Computed values

* Ba2LiCuAs2 (Amm2, orthorhombic): HSE calculated band gap 0.8 eV
* NaBaHgBi (F-43m), (110) surface, 14.1 Å film: HISS+SOC calculated band gap 0.4 eV
* aluminum monoxycarbide (Al2CO) (I-42d, tetragonal): rVV10 calculated band gap 2.0 eV
* mercury sulfide (HgS) (P4_2/mnm, tetragonal): mBJ calculated band gap 0.8 eV [lab value: HgS (hexagonal, P3121): band gap 2.0 eV (300 K)]
* NbAu2 (P6/mmm, hexagonal), (10-10) facet, 8.0 Å thick film: TASK calculated band gap 0.0 eV
* Hf2Zr3Al (Amm2, orthorhombic): GGA-PBEsol calculated band gap 0.0 eV
* Y2Ni2Te (P-6m2, hexagonal): r²SCAN calculated band gap 0.0 eV
* TaIr (Pmma), (100) surface, 20.6 Å film: HSE calculated band gap 0.0 eV
* Fe2Al, slab model of the (0001) surface, ~10 Å slab cut parallel to {111} of the cubic parent structure, with Co occupying the outermost Fe sites: WC calculated band gap 0.0 eV
* LaScNi2Sn2 (P-3m1, trigonal), (10-10) facet, 11.5 Å thick film: HSE03 calculated band gap 0.0 eV
* MoPt5 (P-62m, hexagonal), (10-10) facet, 12.4 Å thick film: GGA-PBEsol calculated band gap 0.0 eV
* CdHgZnS3 (P2_1, monoclinic): HSE calculated band gap 1.8 eV
* Mg4Rh5Ge (P4/mmm), (110) surface, 4.3 Å film: GGA-PBEsol calculated band gap 0.0 eV
* Rh4NiIn5 (P4/mmm, tetragonal), (110) facet, 8.8 Å thick film: HSE calculated band gap 0.0 eV
* YIrSi (Pnma, orthorhombic), (010) facet, 6.3 Å thick film: HSEsol calculated band gap 0.0 eV [lab value: bulk YIrSi (Pnma): band gap 0 eV (a metal, no gap)]
* PdAgS4 (P2/c, monoclinic), (010) facet, 11.6 Å thick film: HSE calculated band gap 0.0 eV
* PtAg5 (P-62m, hexagonal), (10-10) facet, 4.3 Å thick film: HSE calculated band gap 0.0 eV
* Nb8Pd (Fmmm, orthorhombic), (001) facet, 13.7 Å thick film: GGA-PBEsol calculated band gap 0.0 eV
* NiTeO4 (Imma), (110) surface, 6.4 Å film: HISS (remark: not the ground state) calculated band gap 2.0 eV
* MgInBr3 (Pnma), (010) surface, 3.9 Å film: HSE calculated band gap 4.3 eV
* hexagonal palladium monotelluride, (10-10) facet, 10.8 Å thick film: HSE calculated band gap 0.0 eV [lab value: bulk PdTe (NiAs type, P63/mmc): band gap 0 eV (a metal, no gap)]
* BaSr3SnS5 (Cm, monoclinic): HSE calculated band gap 2.3 eV
* PtPdGe2 (Pmn2_1, orthorhombic): mBEEF calculated band gap 0.0 eV
* La4PSe2S (I4/mmm, tetragonal): HSE calculated band gap 0.0 eV